DFT results

- ordered Cr2Mo0.5W0.5S2Se4 in Cm, monoclinic: r2SCAN+rVV10 (remark: doubtful: it includes the strain energy of another functional's geometry) mixing enthalpy with respect to P3m1 Cr2MoS2Se4 and P3m1 Cr2WS2Se4 -27.70 meV per atom